First-principles data

* melilite-type Ba2MnSi2O7: r2SCAN+U Ba 5p orbital occupancy per atom 5.9, DOS-weighted average of E − E_VBM over occupied Ba 5p states -11.34 eV, Mn 3d orbital occupancy per atom 5.2, DOS-weighted average of E − E_VBM over occupied Mn 3d states -2.07 eV, Si 3p orbital occupancy per atom 0.9, DOS-weighted average of E − E_VBM over occupied Si 3p states -4.87 eV
* monoclinic Rb2ScPuSe4 (P2/m): r2SCAN+rVV10 Rb 4p orbital occupancy per atom 6.0, DOS-weighted average of E − E_VBM over occupied Rb 4p states -11.79 eV, Sc 3d orbital occupancy per atom 1.5, Pu 6d orbital occupancy per atom 2.1, Pu 5f orbital occupancy per atom 5.3, DOS-weighted average of E − E_VBM over occupied Pu 5f states -0.87 eV
* orthorhombic Y2Pd5Ga3 (Cmc21): DFT-r2SCAN Y 4d orbital occupancy per atom 2.0, barycentre of the filled part of the Y 4d band referenced to the Fermi energy -2.66 eV, Pd 4d orbital occupancy per atom 9.3, barycentre of the filled part of the Pd 4d band referenced to the Fermi energy -3.29 eV, Ga 4s orbital occupancy per atom 1.2, barycentre of the filled part of the Ga 4s band referenced to the Fermi energy -6.79 eV
* hexagonal Ca3PdSn3Bi2 (P-62m): r2SCAN+rVV10 Pd 4d orbital occupancy per atom 9.4, barycentre of the filled part of the Pd 4d band referenced to the Fermi energy -3.44 eV, Sn 5s orbital occupancy per atom 1.6, barycentre of the filled part of the Sn 5s band referenced to the Fermi energy -7.09 eV, Sn 5p orbital occupancy per atom 2.9, barycentre of the filled part of the Sn 5p band referenced to the Fermi energy -2.89 eV